crystal & symmetry & case & theory & remark & result \\
\hline
F-Si(100) surface (2×1, 1 F on each dimer atom) & - & etch step (*Si)2(*SiF)Si• + FNO(g) → (*Si)2(*SiF)SiF + NO(g) (the dangling bond taking F from FNO), A_cell = 1.18 nm² & rev-vdW-DF2//r²SCAN+rVV10 & r2SCAN+rVV10 missed its lab check on barriers; no saddle was found; other bonds change too; semilocal DFT tends to lower or remove radicals' barriers & overall energy barrier (largest increase from any state to a subsequent one, including desorption) 1.07 eV \\
InGaZnO4 in the amorphous state & - & In atom (bonded to 5 O; to 6 O without the defect; 2.50 Å from the defect) at an O vacancy holding two H (charge +2; as one H on metal and a hydroxyl; the missing O was bonded to 3 In and 1 Zn; nearest metals Zn at 1.7 Å, In at 2.2 Å, In at 2.3 Å, In at 2.5 Å and Zn at 3.0 Å) & r²SCAN & such values missed their lab check, which had only other elements; a learned potential made the glass & nuclear quadrupole interaction constant C_Q(¹¹⁵In) 185 MHz; asymmetry η_Q of the quadrupole coupling tensor 0.45 \\
o-hafnium(IV) oxide & Pca2_1 & Hf-site Ta, ground-state structure at each charge state q & r²SCAN & not checked against measurements & (0/−1) level relative to the valence band maximum 4.31 eV; pressure coefficient of the (0/-1) transition level relative to the valence band maximum 20 meV/GPa; rate of change with pressure of E_C − E_T for the (0/-1) level -9 meV/GPa \\
fluorinated wurtzite ZnO(10-10), with 11.9 F per nm² & - & ligand transfer F* + SiCl2(CH3)2 → Cl* + SiFCl(CH3)2, which hands Cl to a top Zn atom (originally bonded to 4 F and 1 O), 1.34 nm² cell & r²SCAN+rVV10 & the surface is metastable, as it has a lower form & new chlorine–zinc bond length in the product 2.29 Å \\
dried amorphous SiO2 surface with strained, exposed Si and a free OH density of 1.4 nm⁻² & - & O atom (in C5HF6O2; bonded to C, and to Si of the surface) of reacted hexafluoroacetylacetone (enol) (split into C5HF6O2 (on Si) and H (on O)), adsorbed at a surface density of 0.69 × 10¹⁴ per cm² & PBEsol ΔSCF on r²SCAN+rVV10 geometries & not checked against measurements; one small patch, and a learned potential made the glass; the surface is metastable, as it has a lower form; other products may be lower & core-level O 1s binding-energy shift (relative to O bonded to C in gaseous Hhfac) 0.46 eV \\
(2×2)-O_hcp/Ru(0001) at θ_O = 0.25 & - & C atom (in C9H9O3Ru; bonded to 2 H and C, and to Ru of the surface) of the adsorbed product of the step Ru(dmbd)(CO)3 → C9H9O3Ru* + H* (Ru(dmbd)(CO)3 dissociates at a C-H bond of one of the diene's methyls; dmbd = 2,3-dimethylbutadiene), adsorbed at a surface density of 0.99 × 10¹⁴ per cm² & PBEsol ΔSCF on r²SCAN+rVV10 geometries & not checked against measurements; the product may have lower forms & core-level C 1s binding-energy shift (relative to C bonded to 2 H, C and Ru in gaseous Ru(dmbd)(CO)3, after adding the adsorbate-free surface's work function) -1.39 eV \\
4H-carborundum & P6_3mc & Si-site Co, ground-state structure at each charge state q & HSE & the spin is unsure; not checked against measurements & (−1/−2) level relative to the valence band maximum 1.89 eV; pressure coefficient of the (-1/-2) transition level relative to the valence band maximum 10 meV/GPa; rate of change with pressure of E_C − E_T for the (-1/-2) level -8 meV/GPa \\
the reaction Ta(HI)NI* → TaNI* + HI* on N-terminated ε-TaN(10-11) & - & - & rev-vdW-DF2 & this method missed its lab check & activation energy from the adsorbed reactant 0.28 eV \\
bixbyite In2O3 & Ia-3 & P on In's site, charge +2, on the In site with 6 O at 2.13 to 2.23 Å, atom: O with 1 P at 1.56 Å, 1.6 Å from the defect & HSE06 ΔSCF on r²SCAN geometries & such values missed their lab check & O 1s BE shift vs. pristine crystal 1.86 eV \\
gaseous Rh(C5Me5)(CO)2 & - & name: dicarbonyl(pentamethylcyclopentadienyl)rhodium & binary-encounter-Bethe (BEB) theory on Hartree-Fock orbitals with an ωB97M-V threshold & not checked against measurements; Hartree-Fock's electronic state may differ from DFT's & total ionisation cross section σ_ion for 50 eV electrons 30.5 Å²; total ionisation cross section σ_ion for 70 eV electrons 32.9 Å²; total ionisation cross section σ_ion for 100 eV electrons 32.6 Å²; total ionisation cross section σ_ion for 200 eV electrons 26.6 Å²; total ionisation cross section σ_ion for 500 eV electrons 15.9 Å²; total ionisation cross section σ_ion for 1000 eV electrons 9.76 Å² \\
amorphous phase of In-Ga-Zn-O with 3:2:1 cation stoichiometry & - & O atom (bonded to 1 In, 1 Ga and 1 Zn; 3.19 Å from the defect) at an O vacancy holding two H (charge +2; as one H on metal and a hydroxyl; the missing O was bonded to 2 In and 1 Zn; nearest metals In at 1.9 Å, Zn at 2.3 Å, In at 2.6 Å, Ga at 2.9 Å and Ga at 3.3 Å) & r²SCAN & not checked against measurements; a learned potential made the glass; without the cell's charged background, about 0.2 eV higher per unit of positive charge; with the core hole its sign may differ & initial-state O 1s core-level binding energy shift relative to the O average in the defect-free film -0.23 eV; O 1s BE shift (initial state only, same atom, defective minus pristine) 0.17 eV \\
AlF(ads) on CoAl(110), mixed Al–Co termination & - & slab cell with a surface area of 0.91 nm² & RPBE//rev-vdW-DF2 & not checked against measurements; lies above a mixture of thinner and denser layers in rev-vdW-DF2; the program warned about an electronic state & ΔE_ads per adsorbate (mean, 4.4 nm^-2, negative = exothermic) -2.49 eV \\
(100)-oriented gallium sesquioxide surface & C2/m & β-gallia-type structure, axes b < c < a, β = 104°, 17.9 Å slab, relaxed in the 1×1 cell, cut between atomic planes 1.83 Å apart, with O outermost on both sides & r²SCAN & on a k-mesh that may miss the band edges & calculated band gap E_g of the slab (surface states included) 2.90 eV \\
extra O atom at an interstitial site near the amorphous HfO2/amorphous InGaZnO4 interface & - & z = 1.4 Å into a-InGaZnO4 (z = 0 at interface 1), nearest bonded atoms 1 O at q = +2, 1 Ga and 3 Zn at q = -2 & HSE & one site in one model; the defect moves or rebonds away from this site; this method missed its lab check & 17O isotropic hyperfine interaction at the main spin-bearing atom, charge state -1 -59.5 MHz \\
gaseous MoCl(OH)⁻ & - & sextet, anion of: chloro(hydroxo)molybdenum & r²SCAN-D4//ωB97X-D3(BJ) & - & electronic spin-state splitting E_quartet − E_sextet 0.67 eV \\
bare (110) face of molybdenum & - & reaction CH3S* → CH3* + S* at a full inhibitor layer of methanethiol (bound by MeSH → CH3S* + ½ H2; 7.8 per nm²), in-plane cell area 1.54 nm² & r²SCAN+rVV10 & - & q_Bader of the reacting Mo atom at the transition state 0.17 e; q_Bader of the reacting C atom at the transition state -0.19 e; q_Bader of the reacting S atom at the transition state -0.67 e \\
wurtzite beryllium monoxide & - & Be-site vanadium & r²SCAN with HSE06 band edges & a charge may not be stable; this method missed its lab check & lower limit of the stable charge states -3 e \\
6-cation-layer α-Al2O3(11-20) slab (corundum, R-3c) in vacuum & - & indices referred to a 4.8 × 4.8 × 13.0 Å cell, in-plane lattice parameters optimized, as-cut areas used, clean surfaces & PBEsol on r²SCAN+rVV10 geometries & not checked against measurements & surface energy γ (mean of both faces) 2.2 J m-2; energy relative to the bulk α (corundum, R-3c) phase 398.0 meV per cation; magnitude of the vacuum-level offset between the two faces 0.00 eV \\
gaseous AsH2Cl & - & name: chloroarsine & PBE0-D3(BJ)//ωB97X-D3(BJ) & - & IP_vert 10.18 eV \\